## Be3Cd2Zn2Te7 (R3m, #160)
PBEsol results
average volume per atom: 27.0 Å3/atom

## Cd6TiO8 (Fm-3m, #225)
MS0 results
average volume per atom: 13.7 Å3/atom